Calculated properties

Q: What does PBE0-D3(BJ)//ωB97X-D3(BJ) give for the product complex of the gas-phase ligand exchange WO(C2H5)F3 + Zn(C2H5)2 → WO(C2H5)2F2 + Zn(C2H5)F (singlet) (remark: not checked against measurements)?
A: The enthalpy at 298 K with respect to the infinitely separated reactants is -60.7 kJ mol⁻¹.

Q: What does PBEsol give for the band of the antisymmetric deformation of CH3 bonded to C (mixed with the scissor of CH2 bonded to C and Ru; C-C stretch of C bonded to three C and Ru; 6 modes per cell) at the reacting site after the step Ru(dmbd)(CO)3 → Ru(dmbd)(CO)2* + CO (dmbd = 2,3-dimethylbutadiene) on hydroxylated (0001) surface of α-Al2O3 at a bridging OH coverage of 15.3 nm⁻² (slab model with a cell area of 1.4 nm²) (remark: not checked against measurements; the product may have lower forms)?
A: The IR intensity per cell with the field normal to the surface is 13 km/mol.

Q: What does r2SCAN give for a Zn atom (bonded to 5 O; 3.92 Å from the defect) at an O vacancy holding one H (charge -1; as H on metal; the missing O was bonded to 3 Ga; nearest metals Ga at 1.6 Å, Ga at 1.7 Å, Ga at 2.1 Å, Ga at 3.4 Å and Ga at 3.5 Å) in amorphous In-Ga-Zn oxide (In:Ga:Zn = 1:4:1) (remark: not checked against measurements; a learned potential made the glass; metals trap two of the electrons, and in HSE06 such forms are almost never as stable as charge +1; without the cell's charged background, about 0.2 eV higher per unit of positive charge; with the core hole its sign may differ)?
A: The initial-state chemical shift of the Zn 1s binding energy from its mean in the defect-free film is -0.48 eV and the change in the atom's initial-state Zn 1s binding energy on introducing the defect is -0.15 eV.

Task: estimate the r2SCAN result for an O atom (bonded to 3 Ga; 2.85 Å from the defect) at an O vacancy (charge 0; the missing O was bonded to 3 Ga; nearest metals Ga at 1.5 Å, Ga at 1.6 Å, Ga at 2.1 Å, Ga at 3.2 Å and Ga at 3.4 Å) in amorphous Ga2O3 (remark: such values missed their lab check; a learned potential made the glass).
Answer: C_Q(¹⁷O) 5.08 MHz and quadrupole asymmetry parameter η 0.60

Task: estimate the LAK on r2SCAN geometries result for wurtzite CdS, space group P6₃mc (No. 186), doped with Ga at 2.78% of the Cd sites (5.5×10^20 cm^-3) (neutral dopants in a periodic supercell, lattice constants fixed at the undoped r2SCAN+rVV10 values, without SOC) (remark: not checked against measurements).
Answer: number of conduction-band electrons per donor 1

Q: What does ωB97M-V//ωB97X-D3(BJ) give for the gas-phase silylation Ta(N(CH3)2)5 + Si2H6 → Ta(N(CH3)2)4(SiH3) + SiH3N(CH3)2 (remark: not checked against measurements)?
A: The enthalpy of reaction at 298 K is 13.4 kJ mol⁻¹, the molar Gibbs energy change on reaction at 100 °C and a pressure of 1 bar is 1.4 kJ mol⁻¹, the molar Gibbs energy change on reaction at 200 °C and a pressure of 1 bar is -1.4 kJ mol⁻¹, the molar Gibbs energy change on reaction at 300 °C and a pressure of 1 bar is -4.1 kJ mol⁻¹ and the molar Gibbs energy change on reaction at 400 °C and a pressure of 1 bar is -6.7 kJ mol⁻¹.

Q: What does PBEsol give for diffusion of the interstitial N along the coincidence interface of Al3Sc(111) with Ti(0001) (1:4 coincidence cell, rotation angle 0°, Ti strained by -1.6% and -1.6%) (remark: the same calculation in r2SCAN missed its lab check; an idealized interface; the defect probably lies lower away from the interface)?
A: The ΔE_seg (reference: same defect in bulk Al3Sc, negative = segregation favored) is -1.66 eV.

Task: estimate the rev-vdW-DF2 result for the dissociation of BHN(C(CH3)(NCH3))(CH3)* into Me-amd* and BH* on Ru(10-11) (Me-amd: N,N'-dimethylacetamidinate) (remark: this method missed its lab check).
Answer: energy barrier for the surface reaction from the adsorbed initial state 1.07 eV

Q: What does r2SCAN+rVV10 give for a Si dangling bond (backed by two Si and one Ge, a centre of the Pb family) near the interface of SiO2 on Si0.75Ge0.25(001) pseudomorphic to Si (0.9 Å into the Si0.75Ge0.25 from interface 1, total charge 0, reaction: Si-F + H2O → Si-OH + HF) (remark: one path at one site in one model; not checked against measurements)?
A: The energy of the activated complex (ref. charge-neutral passivated site alone and free H2O) is 0.64 eV and the energy of the final configuration relative to an isolated uncharged passivated centre and one H2O molecule in vacuum is -0.29 eV.

Task: estimate the LAK on r2SCAN geometries result for an In atom (bonded to 5 O; to 6 O without the defect; 2.34 Å from the defect) at an O vacancy (charge +2; the missing O was bonded to 2 In and 2 Zn; nearest metals Zn at 2.1 Å, In at 2.3 Å, Zn at 2.5 Å, In at 3.0 Å and In at 3.6 Å) in amorphous ternary oxide containing indium and zinc in a mole ratio of 1 to 1 (remark: such values missed their lab check, which had only other elements; a learned potential made the glass; includes a lasting rearrangement of the glass).
Answer: indium-115 quadrupolar coupling C_Q 294 MHz

Task: estimate the r2SCAN result for selenium on a lattice site (Se_C) in C (space group Fd-3m, cubic) (total magnetization (μB): 0 for q = 0, 1 for q = -1, metastable minimum for q = 0) (remark: one charge would lose its carrier to a band; this method missed its lab check).
Answer: ε(0/−1) − Ev 4.57 eV and Ec − ε(0/−1) -0.21 eV

Task: estimate the ωB97M-V//ωB97X-D3(BJ) result for the gas-phase dissociation NbF4(NHtBu) → NbF3(NHtBu) + F (remark: not checked against measurements).
Answer: bond dissociation energy D_0 5.19 eV